Relaxed structures from a DFT study of the reaction N-H* + MgCp2 → N-Mg(C5H5)* + CpH (first ligand exchange) on TiN(111), with a full layer of NH in the places of the next N

They can include metastable forms and reference structures, such as a clean host or a free molecule. Learned potentials proposed many of the starting structures, and made any amorphous part.

A slab (C10H22MgN48O12Ti48), relaxed in r2SCAN+rVV10 with the first 48 atoms held:
141
Lattice="10.3475 0 0 -5.1737 8.9612 0 0 0 27.5" pbc="T T F"
O 1.725 0 6
O 6.898 0 6
O -0.862 1.494 6
O 4.311 1.494 6
O 1.725 2.987 6
O 6.898 2.987 6
O -0.862 4.481 6
O 4.311 4.481 6
O -3.449 5.974 6
O 1.725 5.974 6
O -0.862 7.468 6
O 4.312 7.468 6
Ti 3.449 0 6.95
Ti 8.623 0 6.95
Ti 0.862 1.494 6.95
Ti 6.036 1.494 6.95
Ti -1.725 2.987 6.95
Ti 3.449 2.987 6.95
Ti 0.862 4.481 6.95
Ti 6.036 4.481 6.95
Ti -1.725 5.974 6.95
Ti 3.449 5.974 6.95
Ti -4.311 7.468 6.95
Ti 0.862 7.468 6.95
N 0 0 8.169
N 5.174 0 8.169
N 2.587 1.494 8.169
N 7.761 1.494 8.169
N 0 2.987 8.169
N 5.174 2.987 8.169
N -2.587 4.481 8.169
N 2.587 4.481 8.169
N 0 5.974 8.169
N 5.174 5.974 8.169
N -2.587 7.468 8.169
N 2.587 7.468 8.169
Ti 1.725 0 9.389
Ti 6.898 0 9.389
Ti -0.862 1.494 9.389
Ti 4.311 1.494 9.389
Ti 1.725 2.987 9.389
Ti 6.898 2.987 9.389
Ti -0.862 4.481 9.389
Ti 4.311 4.481 9.389
Ti -3.449 5.974 9.389
Ti 1.725 5.974 9.389
Ti -0.862 7.468 9.389
Ti 4.312 7.468 9.389
N 8.623 0.003 10.608
N 0.862 1.491 10.611
N 6.035 1.497 10.611
N -1.723 2.991 10.611
N 3.449 2.985 10.614
N 0.866 4.48 10.611
N 6.037 4.48 10.615
N -1.723 5.974 10.61
N 3.451 5.972 10.611
N 0.862 7.47 10.607
N 6.034 7.465 10.612
N -1.728 8.96 10.61
Ti 5.166 0 11.82
Ti 2.58 1.481 11.84
Ti 7.764 1.503 11.826
Ti 0.007 2.987 11.829
Ti 5.171 2.995 11.848
Ti -2.577 4.483 11.84
Ti 2.599 4.478 11.841
Ti 0.003 5.976 11.82
Ti 5.169 5.967 11.845
Ti -2.591 7.463 11.831
Ti 2.586 7.477 11.822
Ti 5.171 8.958 11.83
N 6.895 0.007 13.035
N 4.301 1.494 13.049
N 1.729 5.975 13.036
N -0.863 7.467 13.046
N 4.309 7.467 13.047
N 9.484 1.493 13.051
N 1.724 2.981 13.051
N 6.903 2.995 13.052
N -0.855 4.479 13.053
N 4.31 4.483 13.078
N -3.444 5.97 13.055
N -3.452 8.953 13.057
Ti 6.038 1.482 14.246
Ti 3.459 0.008 14.304
Ti 0.856 1.492 14.294
Ti 3.425 2.985 14.296
Ti 8.611 2.978 14.306
Ti 0.847 4.477 14.26
Ti 6.052 4.486 14.296
Ti -1.711 5.978 14.299
Ti 3.444 5.992 14.285
Ti -4.297 7.479 14.263
Ti 0.874 7.462 14.269
Ti 3.449 8.945 14.286
N 5.182 0.006 15.345
N 0.013 5.971 15.335
N 2.579 7.467 15.326
N 2.582 1.488 15.365
N 7.747 1.487 15.351
N 0.001 2.986 15.354
N 5.151 3.006 15.362
N -2.578 4.482 15.36
N 2.601 4.485 15.421
N 5.158 5.947 15.439
N -2.585 7.464 15.359
N 5.169 8.949 15.355
H 5.404 2.537 16.227
H 2.099 4.662 16.306
H 0.156 6.034 16.348
H 5.35 6.467 16.3
H 10.298 0.003 16.37
H 7.75 1.402 16.365
H 2.561 1.505 16.38
H 0 3.024 16.369
H -2.568 4.546 16.374
H -2.554 7.478 16.374
H 2.554 7.477 16.361
H 0.106 8.865 16.353
Mg 4.293 4.485 16.904
H 6.723 3.237 17.488
H 4.392 1.839 17.745
C 5.974 3.379 18.259
C 1.847 7.607 18.332
H 1.444 8.613 18.313
C 4.737 2.641 18.391
H 0.013 6.341 18.422
C 1.094 6.408 18.377
C 3.204 7.271 18.421
C 1.985 5.335 18.512
C 3.315 5.857 18.517
H 4.025 7.973 18.506
H 1.72 4.305 18.715
H 4.151 5.363 19.017
C 6.19 4.054 19.475
C 4.246 2.887 19.689
H 7.033 4.694 19.697
H 3.331 2.485 20.101
C 5.13 3.754 20.343
H 4.991 4.163 21.334

A slab (C10H22MgN48O12Ti48), relaxed in r2SCAN+rVV10 with the first 48 atoms held:
141
Lattice="10.3475 0 0 -5.1737 8.9612 0 0 0 27.5" pbc="T T F"
O 1.725 0 6
O 6.898 0 6
O -0.862 1.494 6
O 4.311 1.494 6
O 1.725 2.987 6
O 6.898 2.987 6
O -0.862 4.481 6
O 4.311 4.481 6
O -3.449 5.974 6
O 1.725 5.974 6
O -0.862 7.468 6
O 4.312 7.468 6
Ti 3.449 0 6.95
Ti 8.623 0 6.95
Ti 0.862 1.494 6.95
Ti 6.036 1.494 6.95
Ti -1.725 2.987 6.95
Ti 3.449 2.987 6.95
Ti 0.862 4.481 6.95
Ti 6.036 4.481 6.95
Ti -1.725 5.974 6.95
Ti 3.449 5.974 6.95
Ti -4.311 7.468 6.95
Ti 0.862 7.468 6.95
N 0 0 8.169
N 5.174 0 8.169
N 2.587 1.494 8.169
N 7.761 1.494 8.169
N 0 2.987 8.169
N 5.174 2.987 8.169
N -2.587 4.481 8.169
N 2.587 4.481 8.169
N 0 5.974 8.169
N 5.174 5.974 8.169
N -2.587 7.468 8.169
N 2.587 7.468 8.169
Ti 1.725 0 9.389
Ti 6.898 0 9.389
Ti -0.862 1.494 9.389
Ti 4.311 1.494 9.389
Ti 1.725 2.987 9.389
Ti 6.898 2.987 9.389
Ti -0.862 4.481 9.389
Ti 4.311 4.481 9.389
Ti -3.449 5.974 9.389
Ti 1.725 5.974 9.389
Ti -0.862 7.468 9.389
Ti 4.312 7.468 9.389
N 3.45 -0.001 10.61
N 8.622 0 10.612
N 0.861 1.494 10.61
N 6.037 1.493 10.61
N -1.724 2.988 10.611
N 3.449 2.988 10.61
N 0.862 4.482 10.612
N 6.037 4.482 10.61
N -1.723 5.975 10.612
N 3.449 5.975 10.612
N -4.312 7.468 10.611
N 0.863 7.467 10.613
Ti 0 0.001 11.834
Ti 5.174 0.001 11.835
Ti 2.584 1.494 11.828
Ti 7.76 1.494 11.834
Ti 0 2.987 11.834
Ti 5.177 2.99 11.827
Ti -2.586 4.482 11.833
Ti 2.587 4.481 11.835
Ti -0.001 5.973 11.842
Ti 5.175 5.974 11.834
Ti -2.585 7.469 11.834
Ti 2.59 7.469 11.842
N 1.724 0.001 13.049
N 4.311 1.494 13.043
N 1.723 2.986 13.049
N 6.898 2.988 13.048
N 4.313 4.482 13.049
N 6.899 0 13.055
N -0.862 1.492 13.051
N -0.861 4.481 13.055
N -3.448 5.973 13.051
N 1.725 5.974 13.058
N -0.863 7.467 13.055
N 4.31 7.467 13.055
Ti 8.624 0.008 14.294
Ti 0.868 1.494 14.285
Ti 6.042 1.496 14.278
Ti -1.72 2.996 14.275
Ti 3.456 2.978 14.269
Ti 0.866 4.481 14.294
Ti 6.034 4.477 14.284
Ti -1.729 5.977 14.294
Ti 3.448 5.973 14.295
Ti 0.86 7.472 14.297
Ti 6.027 7.469 14.276
Ti -1.729 8.957 14.278
N 5.17 0.007 15.343
N 2.59 4.474 15.346
N 0.001 0.002 15.359
N 2.591 1.492 15.355
N 7.762 1.498 15.358
N 0.002 2.988 15.36
N 5.173 2.983 15.355
N 7.758 4.48 15.359
N 0 5.974 15.362
N 5.173 5.972 15.36
N -2.591 7.469 15.358
N 2.587 7.469 15.361
H 5.108 0.109 16.348
H 0.012 0.001 16.373
H 2.604 1.499 16.37
H 7.774 1.564 16.37
H -0.023 2.937 16.372
H 5.162 2.978 16.37
H 2.65 4.369 16.35
H 7.753 4.47 16.373
H 0.013 5.965 16.376
H 5.238 5.964 16.372
H -2.649 7.49 16.37
H 2.583 7.462 16.376
H 3.439 5.74 17.746
H 6.677 0.103 17.75
H 1.138 4.354 17.839
H -0.8 7.682 17.761
C 2.934 5.41 18.644
C -0.273 8.041 18.636
C 0.945 8.773 18.63
C 1.718 4.677 18.693
Mg 1.342 6.742 19.668
C 6.472 0.082 19.976
C 3.362 5.636 19.977
C -0.669 7.862 19.985
C 1.398 4.452 20.056
H 7.342 0.633 20.304
H 4.26 6.157 20.274
H -1.56 7.353 20.323
H 0.538 3.911 20.424
C 2.412 5.045 20.849
C 0.303 8.48 20.814
H 2.464 5.032 21.928
H 0.278 8.53 21.893

A slab (C10H22MgN48O12Ti48), relaxed in r2SCAN+rVV10 with the first 48 atoms held:
141
Lattice="10.3475 0 0 -5.1737 8.9612 0 0 0 27.5" pbc="T T F"
O 1.725 0 6
O 6.898 0 6
O -0.862 1.494 6
O 4.311 1.494 6
O 1.725 2.987 6
O 6.898 2.987 6
O -0.862 4.481 6
O 4.311 4.481 6
O -3.449 5.974 6
O 1.725 5.974 6
O -0.862 7.468 6
O 4.312 7.468 6
Ti 3.449 0 6.95
Ti 8.623 0 6.95
Ti 0.862 1.494 6.95
Ti 6.036 1.494 6.95
Ti -1.725 2.987 6.95
Ti 3.449 2.987 6.95
Ti 0.862 4.481 6.95
Ti 6.036 4.481 6.95
Ti -1.725 5.974 6.95
Ti 3.449 5.974 6.95
Ti -4.311 7.468 6.95
Ti 0.862 7.468 6.95
N 0 0 8.169
N 5.174 0 8.169
N 2.587 1.494 8.169
N 7.761 1.494 8.169
N 0 2.987 8.169
N 5.174 2.987 8.169
N -2.587 4.481 8.169
N 2.587 4.481 8.169
N 0 5.974 8.169
N 5.174 5.974 8.169
N -2.587 7.468 8.169
N 2.587 7.468 8.169
Ti 1.725 0 9.389
Ti 6.898 0 9.389
Ti -0.862 1.494 9.389
Ti 4.311 1.494 9.389
Ti 1.725 2.987 9.389
Ti 6.898 2.987 9.389
Ti -0.862 4.481 9.389
Ti 4.311 4.481 9.389
Ti -3.449 5.974 9.389
Ti 1.725 5.974 9.389
Ti -0.862 7.468 9.389
Ti 4.312 7.468 9.389
N 3.449 0 10.611
N 8.623 0.001 10.612
N 0.862 1.494 10.611
N 6.036 1.494 10.611
N -1.724 2.987 10.611
N 3.449 2.987 10.611
N 0.863 4.481 10.611
N 6.036 4.481 10.611
N -1.724 5.974 10.611
N 3.449 5.975 10.611
N -4.311 7.468 10.611
N 0.863 7.468 10.611
Ti 0.001 0.002 11.836
Ti 5.173 0.001 11.833
Ti 2.589 1.494 11.833
Ti 7.761 1.496 11.836
Ti -0.002 2.985 11.837
Ti 5.172 2.989 11.832
Ti -2.587 4.482 11.834
Ti 2.589 4.482 11.835
Ti 0.001 5.976 11.835
Ti 5.175 5.973 11.833
Ti -2.585 7.467 11.832
Ti 2.586 7.466 11.836
N 4.309 1.494 13.05
N 1.725 2.985 13.05
N 4.311 7.465 13.049
N 1.723 8.959 13.05
N 1.726 0.001 13.051
N -0.862 1.495 13.058
N 6.899 2.989 13.051
N -0.864 4.48 13.051
N 4.311 4.481 13.054
N -3.448 5.972 13.05
N 1.726 5.976 13.054
N -0.861 7.468 13.054
Ti 8.626 0.007 14.282
Ti 0.862 1.496 14.294
Ti 6.03 1.494 14.271
Ti -1.721 2.988 14.296
Ti 3.448 2.987 14.285
Ti 0.866 4.487 14.273
Ti 6.037 4.476 14.285
Ti -1.724 5.972 14.286
Ti 3.452 5.975 14.296
Ti -4.308 7.464 14.272
Ti 0.862 7.471 14.296
Ti -1.729 8.96 14.285
N 5.176 8.955 15.348
N 5.175 0.003 15.359
N 2.586 1.494 15.362
N 7.755 1.493 15.352
N 0.005 2.994 15.357
N 5.175 2.983 15.355
N -2.587 4.48 15.363
N 2.586 4.479 15.356
N 0 5.973 15.357
N 5.176 5.976 15.359
N -2.59 7.467 15.356
N 2.591 7.474 15.35
H 5.14 0.048 16.372
H 2.577 1.507 16.377
H 7.645 1.487 16.36
H 5.163 2.986 16.37
H 0.05 3.054 16.369
H 2.541 4.445 16.369
H -2.577 4.482 16.378
H 0.003 5.933 16.371
H 5.228 5.974 16.373
H -2.579 7.455 16.371
H 2.624 7.524 16.361
H 5.213 8.872 16.357
H 9.422 1.441 17.334
H 3.314 6.028 17.761
H 1.063 7.498 17.82
C 9.525 1.317 18.403
H 1.039 0.097 18.582
C 2.833 6.414 18.649
C 1.645 7.194 18.68
C 0.215 0.607 19.062
H 7.788 2.459 19.212
C 8.665 1.854 19.395
Mg 3.378 8.497 19.542
C 3.259 6.216 19.987
C 1.342 7.475 20.037
H 4.127 5.653 20.299
H 0.492 8.039 20.393
C -0.004 0.709 20.46
C 9.172 1.479 20.666
C 2.337 6.869 20.844
H 0.619 0.283 21.233
H 8.747 1.743 21.623
H 2.383 6.895 21.922

A slab (C10H22MgN48O12Ti48), relaxed in r2SCAN+rVV10 with the first 48 atoms held:
141
Lattice="10.3475 0 0 -5.1737 8.9612 0 0 0 27.5" pbc="T T F"
O 1.725 0 6
O 6.898 0 6
O -0.862 1.494 6
O 4.312 1.494 6
O 1.725 2.987 6
O 6.898 2.987 6
O -0.862 4.481 6
O 4.312 4.481 6
O -3.449 5.974 6
O 1.725 5.974 6
O -0.862 7.468 6
O 4.312 7.468 6
Ti 3.449 0 6.95
Ti 8.623 0 6.95
Ti 0.862 1.494 6.95
Ti 6.036 1.494 6.95
Ti -1.725 2.987 6.95
Ti 3.449 2.987 6.95
Ti 0.862 4.481 6.95
Ti 6.036 4.481 6.95
Ti -1.725 5.974 6.95
Ti 3.449 5.974 6.95
Ti -4.312 7.468 6.95
Ti 0.862 7.468 6.95
N 0 0 8.17
N 5.174 0 8.17
N 2.587 1.494 8.17
N 7.761 1.494 8.17
N 0 2.987 8.17
N 5.174 2.987 8.17
N -2.587 4.481 8.17
N 2.587 4.481 8.17
N 0 5.974 8.17
N 5.174 5.974 8.17
N -2.587 7.468 8.17
N 2.587 7.468 8.17
Ti 1.725 0 9.389
Ti 6.898 0 9.389
Ti -0.862 1.494 9.389
Ti 4.312 1.494 9.389
Ti 1.725 2.987 9.389
Ti 6.898 2.987 9.389
Ti -0.862 4.481 9.389
Ti 4.312 4.481 9.389
Ti -3.449 5.974 9.389
Ti 1.725 5.974 9.389
Ti -0.862 7.468 9.389
Ti 4.312 7.468 9.389
N 3.449 0.001 10.612
N 8.624 0 10.611
N 0.863 1.495 10.61
N 6.036 1.494 10.612
N -1.724 2.988 10.611
N 3.45 2.987 10.61
N 0.863 4.482 10.612
N 6.036 4.48 10.61
N -1.724 5.974 10.61
N 3.45 5.975 10.612
N -4.311 7.468 10.611
N 0.862 7.468 10.61
Ti 0.003 0 11.835
Ti 5.173 0.001 11.833
Ti 2.588 1.496 11.834
Ti 7.76 1.497 11.835
Ti 0.001 2.987 11.834
Ti 5.175 2.987 11.834
Ti -2.586 4.481 11.834
Ti 2.587 4.48 11.835
Ti -0.002 5.975 11.834
Ti 5.175 5.977 11.836
Ti -2.586 7.467 11.834
Ti 2.588 7.468 11.836
N 6.897 0.003 13.049
N -0.862 1.495 13.049
N 4.31 4.482 13.05
N 4.313 1.493 13.054
N 1.726 2.989 13.051
N 6.899 2.984 13.053
N -0.863 4.48 13.053
N -3.448 5.976 13.052
N 1.725 5.973 13.051
N -0.865 7.467 13.05
N 4.314 7.466 13.056
N -3.448 8.959 13.052
Ti 3.445 0 14.284
Ti 8.627 0 14.276
Ti 0.866 1.499 14.275
Ti 6.035 1.491 14.297
Ti -1.722 2.989 14.292
Ti 3.45 2.988 14.284
Ti 0.866 4.486 14.287
Ti 6.039 4.477 14.272
Ti -1.727 5.974 14.285
Ti 3.451 5.976 14.294
Ti 0.859 7.467 14.274
Ti 6.034 7.467 14.297
N 7.765 1.489 15.35
N 2.583 7.471 15.343
N 0 0.005 15.355
N 2.585 1.495 15.355
N 0.001 2.986 15.36
N 5.173 2.99 15.356
N -2.588 4.481 15.357
N 2.589 4.481 15.361
N 0.001 5.977 15.357
N 5.176 5.968 15.358
N -2.586 7.468 15.362
N 0.001 8.958 15.36
H 0.035 0.093 16.364
H 7.8 1.442 16.36
H 2.593 1.503 16.37
H 0.04 2.995 16.374
H 5.162 3.055 16.369
H 2.611 4.479 16.376
H 7.727 4.484 16.372
H 5.198 5.893 16.37
H -0.025 5.972 16.371
H -2.587 7.459 16.377
H 2.523 7.507 16.352
H -0.031 8.9 16.373
H 4.323 7.511 17.465
H 6.051 1.537 17.624
H 8.466 2.664 17.982
H 1.966 6.443 18.189
C 3.965 7.399 18.48
C 6.536 1.705 18.576
C 7.815 2.296 18.764
C 2.718 6.837 18.861
Mg 7.913 0.102 19.549
C 4.66 7.76 19.663
H -4.702 8.2 19.709
C 6.006 1.397 19.855
H 5.042 0.951 20.051
C 8.071 2.35 20.158
C 2.645 6.851 20.277
H -1.39 2.755 20.624
C 6.954 1.796 20.831
C 3.845 7.42 20.772
H 1.823 6.483 20.874
H 4.097 7.562 21.812
H 6.841 1.703 21.901

A slab (C5H16MgN48O12Ti48), relaxed in r2SCAN+rVV10 with the first 48 atoms held:
130
Lattice="10.3475 0 0 -5.1737 8.9612 0 0 0 27.5" pbc="T T F"
O 1.725 0 6
O 6.898 0 6
O -0.862 1.494 6
O 4.311 1.494 6
O 1.725 2.987 6
O 6.898 2.987 6
O -0.862 4.481 6
O 4.311 4.481 6
O -3.449 5.974 6
O 1.725 5.974 6
O -0.862 7.468 6
O 4.312 7.468 6
Ti 3.449 0 6.95
Ti 8.623 0 6.95
Ti 0.862 1.494 6.95
Ti 6.036 1.494 6.95
Ti -1.725 2.987 6.95
Ti 3.449 2.987 6.95
Ti 0.862 4.481 6.95
Ti 6.036 4.481 6.95
Ti -1.725 5.974 6.95
Ti 3.449 5.974 6.95
Ti -4.311 7.468 6.95
Ti 0.862 7.468 6.95
N 0 0 8.169
N 5.174 0 8.169
N 2.587 1.494 8.169
N 7.761 1.494 8.169
N 0 2.987 8.169
N 5.174 2.987 8.169
N -2.587 4.481 8.169
N 2.587 4.481 8.169
N 0 5.974 8.169
N 5.174 5.974 8.169
N -2.587 7.468 8.169
N 2.587 7.468 8.169
Ti 1.725 0 9.389
Ti 6.898 0 9.389
Ti -0.862 1.494 9.389
Ti 4.311 1.494 9.389
Ti 1.725 2.987 9.389
Ti 6.898 2.987 9.389
Ti -0.862 4.481 9.389
Ti 4.311 4.481 9.389
Ti -3.449 5.974 9.389
Ti 1.725 5.974 9.389
Ti -0.862 7.468 9.389
Ti 4.312 7.468 9.389
N 3.452 0.003 10.611
N 8.619 0.001 10.612
N 0.858 1.491 10.607
N 6.035 1.495 10.613
N 3.447 2.984 10.611
N 8.619 2.987 10.612
N 0.862 4.48 10.61
N 6.039 4.482 10.611
N -1.72 5.977 10.606
N 3.452 5.97 10.61
N -4.31 7.468 10.609
N 0.863 7.471 10.612
Ti 5.178 0.003 11.84
Ti 2.571 1.486 11.829
Ti 7.756 1.492 11.839
Ti -0.003 2.982 11.824
Ti 5.171 2.994 11.836
Ti -2.571 4.492 11.829
Ti 2.586 4.486 11.834
Ti 0.004 5.978 11.838
Ti 5.17 5.978 11.833
Ti -2.582 7.469 11.824
Ti 2.593 7.458 11.825
Ti 5.169 8.959 11.838
N 1.734 2.982 13.044
N -0.853 4.478 13.05
N 4.306 4.491 13.05
N 6.897 5.964 13.044
N 6.891 0.012 13.058
N -0.862 1.493 13.053
N 4.313 1.49 13.051
N 6.9 2.984 13.051
N 1.728 5.982 13.051
N -0.862 7.467 13.054
N 4.303 7.468 13.051
N -3.452 8.952 13.051
Ti 0.859 4.474 14.246
Ti -4.304 7.467 14.247
Ti 8.621 0.001 14.289
Ti 0.858 1.487 14.287
Ti -1.716 2.993 14.283
Ti 3.468 2.961 14.283
Ti 6.048 4.451 14.286
Ti -1.716 5.977 14.285
Ti 3.44 5.991 14.274
Ti 0.867 7.467 14.291
Ti -1.732 8.954 14.284
Ti 6.002 1.551 14.381
N 5.164 3.004 15.312
N 2.576 1.484 15.354
N 7.769 1.497 15.361
N 0.01 2.988 15.353
N -2.573 4.486 15.353
N 2.625 4.47 15.42
N 5.163 5.934 15.424
N 0.013 5.966 15.354
N -2.593 7.459 15.355
N 2.586 7.47 15.365
N 5.174 8.946 15.354
N -0.006 8.956 15.361
H 2.104 4.518 16.296
H 5.382 6.412 16.299
H 0.011 0.011 16.369
H 5.152 0.004 16.376
H 2.595 1.511 16.369
H 7.767 1.516 16.376
H -0.004 2.99 16.368
H 7.743 4.486 16.368
H -0.017 5.965 16.369
H -2.585 7.472 16.37
H 2.599 7.453 16.38
Mg 4.388 4.336 16.688
H 2.234 3.425 18.725
C 3.216 3.879 18.721
C 3.492 5.269 18.717
H 2.757 6.062 18.718
H 4.579 2.115 18.777
C 4.45 3.187 18.76
H 6.549 3.935 18.834
C 5.491 4.148 18.778
C 4.897 5.434 18.756
H 5.424 6.378 18.801

A slab (C5H16MgN48O12Ti48), relaxed in r2SCAN+rVV10 with the first 48 atoms held:
130
Lattice="10.3475 0 0 -5.1737 8.9612 0 0 0 27.5" pbc="T T F"
O 1.725 0 6
O 6.898 0 6
O -0.862 1.494 6
O 4.311 1.494 6
O 1.725 2.987 6
O 6.898 2.987 6
O -0.862 4.481 6
O 4.311 4.481 6
O -3.449 5.974 6
O 1.725 5.974 6
O -0.862 7.468 6
O 4.312 7.468 6
Ti 3.449 0 6.95
Ti 8.623 0 6.95
Ti 0.862 1.494 6.95
Ti 6.036 1.494 6.95
Ti -1.725 2.987 6.95
Ti 3.449 2.987 6.95
Ti 0.862 4.481 6.95
Ti 6.036 4.481 6.95
Ti -1.725 5.974 6.95
Ti 3.449 5.974 6.95
Ti -4.311 7.468 6.95
Ti 0.862 7.468 6.95
N 0 0 8.169
N 5.174 0 8.169
N 2.587 1.494 8.169
N 7.761 1.494 8.169
N 0 2.987 8.169
N 5.174 2.987 8.169
N -2.587 4.481 8.169
N 2.587 4.481 8.169
N 0 5.974 8.169
N 5.174 5.974 8.169
N -2.587 7.468 8.169
N 2.587 7.468 8.169
Ti 1.725 0 9.389
Ti 6.898 0 9.389
Ti -0.862 1.494 9.389
Ti 4.311 1.494 9.389
Ti 1.725 2.987 9.389
Ti 6.898 2.987 9.389
Ti -0.862 4.481 9.389
Ti 4.311 4.481 9.389
Ti -3.449 5.974 9.389
Ti 1.725 5.974 9.389
Ti -0.862 7.468 9.389
Ti 4.312 7.468 9.389
N 3.445 0.003 10.608
N 0.859 1.493 10.613
N 6.039 1.491 10.612
N -1.723 2.984 10.613
N 3.45 2.988 10.61
N 0.865 4.485 10.609
N 6.041 4.478 10.608
N -1.724 5.975 10.61
N 3.452 5.973 10.612
N 0.86 7.47 10.612
N 6.032 7.469 10.612
N 3.449 8.96 10.614
Ti 5.158 0.009 11.83
Ti 10.344 0.003 11.841
Ti 2.583 1.497 11.839
Ti 7.765 1.492 11.841
Ti 0.007 2.998 11.824
Ti 5.179 2.987 11.824
Ti -2.582 4.479 11.839
Ti 2.583 4.478 11.834
Ti -0.001 5.969 11.833
Ti 5.188 5.964 11.83
Ti -2.589 7.472 11.824
Ti 2.584 7.462 11.84
N 4.31 4.491 13.044
N -3.44 5.976 13.05
N -0.853 7.472 13.044
N 1.726 0 13.053
N 6.901 0.003 13.051
N 4.309 1.502 13.05
N 9.478 1.482 13.058
N 1.716 2.986 13.051
N 6.898 2.988 13.053
N -0.859 4.473 13.051
N 1.718 5.963 13.05
N 4.313 7.471 13.052
Ti 3.458 2.989 14.246
Ti -1.728 5.982 14.246
Ti 3.443 0.007 14.286
Ti 0.861 1.497 14.29
Ti 6.029 1.498 14.284
Ti -1.72 2.987 14.289
Ti 0.854 4.466 14.274
Ti 6.046 4.479 14.286
Ti 3.463 6.004 14.287
Ti -4.303 7.465 14.283
Ti 0.881 7.494 14.284
Ti 3.416 8.904 14.38
N 2.577 7.45 15.313
N 5.162 0.01 15.355
N 2.587 1.509 15.354
N 7.755 1.499 15.36
N -0.001 2.985 15.366
N 5.168 2.995 15.354
N -2.574 4.489 15.354
N 2.576 4.52 15.424
N 0.039 5.984 15.422
N 5.188 5.969 15.354
N -2.577 7.467 15.354
N -5.166 8.959 15.361
H 2.794 4.04 16.298
H -0.486 5.936 16.297
H 2.599 1.482 16.369
H 7.74 1.49 16.375
H 0.011 3.004 16.38
H 5.176 2.981 16.369
H 7.745 4.485 16.369
H 5.161 5.968 16.369
H -2.593 7.466 16.369
H 0.004 8.944 16.37
H 5.18 8.94 16.375
Mg 1.805 6.118 16.687
H 0.406 4.219 18.736
C 1.042 5.093 18.726
C 0.607 6.441 18.733
H -0.421 6.777 18.746
H 3.093 4.219 18.787
C 2.458 5.094 18.751
C 2.896 6.44 18.766
H 3.923 6.776 18.802
C 1.751 7.273 18.756
H 1.754 8.353 18.771

A slab (C5H16MgN48O12Ti48), relaxed in r2SCAN+rVV10 with the first 48 atoms held:
130
Lattice="10.3475 0 0 -5.1737 8.9612 0 0 0 27.5" pbc="T T F"
O 1.725 0 6
O 6.898 0 6
O -0.862 1.494 6
O 4.312 1.494 6
O 1.725 2.987 6
O 6.898 2.987 6
O -0.862 4.481 6
O 4.312 4.481 6
O -3.449 5.974 6
O 1.725 5.974 6
O -0.862 7.468 6
O 4.312 7.468 6
Ti 3.449 0 6.95
Ti 8.623 0 6.95
Ti 0.862 1.494 6.95
Ti 6.036 1.494 6.95
Ti -1.725 2.987 6.95
Ti 3.449 2.987 6.95
Ti 0.862 4.481 6.95
Ti 6.036 4.481 6.95
Ti -1.725 5.974 6.95
Ti 3.449 5.974 6.95
Ti -4.312 7.468 6.95
Ti 0.862 7.468 6.95
N 0 0 8.17
N 5.174 0 8.17
N 2.587 1.494 8.17
N 7.761 1.494 8.17
N 0 2.987 8.17
N 5.174 2.987 8.17
N -2.587 4.481 8.17
N 2.587 4.481 8.17
N 0 5.974 8.17
N 5.174 5.974 8.17
N -2.587 7.468 8.17
N 2.587 7.468 8.17
Ti 1.725 0 9.389
Ti 6.898 0 9.389
Ti -0.862 1.494 9.389
Ti 4.312 1.494 9.389
Ti 1.725 2.987 9.389
Ti 6.898 2.987 9.389
Ti -0.862 4.481 9.389
Ti 4.312 4.481 9.389
Ti -3.449 5.974 9.389
Ti 1.725 5.974 9.389
Ti -0.862 7.468 9.389
Ti 4.312 7.468 9.389
N 3.453 0.004 10.613
N 8.62 0.001 10.613
N 0.858 1.491 10.607
N 6.035 1.495 10.614
N 3.447 2.984 10.611
N 8.619 2.987 10.613
N 0.862 4.48 10.611
N 6.04 4.481 10.611
N -1.719 5.977 10.607
N 3.452 5.971 10.61
N -4.31 7.467 10.61
N 0.863 7.471 10.613
Ti 5.179 0.003 11.841
Ti 2.57 1.487 11.83
Ti 7.756 1.492 11.841
Ti -0.002 2.982 11.824
Ti 5.172 2.994 11.838
Ti -2.571 4.493 11.83
Ti 2.587 4.487 11.834
Ti 0.004 5.977 11.839
Ti 5.169 5.978 11.833
Ti -2.582 7.468 11.824
Ti 2.593 7.458 11.824
Ti 5.17 8.959 11.839
N 1.734 2.983 13.044
N -0.854 4.478 13.05
N 6.897 5.964 13.044
N 6.891 0.012 13.059
N -0.861 1.493 13.053
N 4.314 1.491 13.051
N 6.899 2.983 13.051
N 4.306 4.491 13.051
N 1.729 5.982 13.051
N -0.863 7.466 13.053
N 4.302 7.468 13.051
N -3.452 8.952 13.05
Ti 0.859 4.473 14.246
Ti -4.303 7.468 14.246
Ti 8.621 0 14.288
Ti 0.857 1.487 14.288
Ti -1.716 2.993 14.283
Ti 3.468 2.962 14.285
Ti 6.049 4.452 14.284
Ti -1.715 5.977 14.287
Ti 3.441 5.991 14.275
Ti 0.868 7.467 14.29
Ti -1.732 8.955 14.283
Ti 6.002 1.552 14.383
N 5.164 3.005 15.314
N 2.575 1.484 15.354
N 7.769 1.496 15.361
N 0.01 2.988 15.354
N -2.573 4.486 15.353
N 2.626 4.47 15.422
N 5.164 5.935 15.423
N 0.013 5.966 15.354
N -2.593 7.459 15.355
N 2.587 7.469 15.366
N 5.174 8.946 15.354
N -0.006 8.956 15.361
H 2.102 4.52 16.296
H 5.385 6.414 16.297
H 0.01 0.01 16.369
H 5.15 0.002 16.376
H 2.596 1.508 16.368
H 7.77 1.517 16.376
H -0.009 2.991 16.369
H 7.742 4.483 16.368
H -0.019 5.966 16.369
H -2.585 7.474 16.37
H 2.597 7.453 16.381
Mg 4.392 4.343 16.686
C 3.459 3.599 18.746
C 3.29 5.007 18.72
H 2.346 5.534 18.725
C 4.573 5.601 18.729
H 4.779 6.662 18.746
H 5.302 2.347 18.8
H 2.666 2.864 18.774
C 4.848 3.327 18.775
C 5.538 4.563 18.758
H 6.61 4.693 18.798
